Calculations on the reaction Co(acac)* → Co(CH3C(O)CHC(CH2)O)* + H* on Si-terminated CoSi2(111) (acac: acetylacetonate) with rev-vdW-DF2 (remark: this method puts whole depositions too far uphill) yield a reaction energy for separately adsorbed reactants and products of -0.14 eV.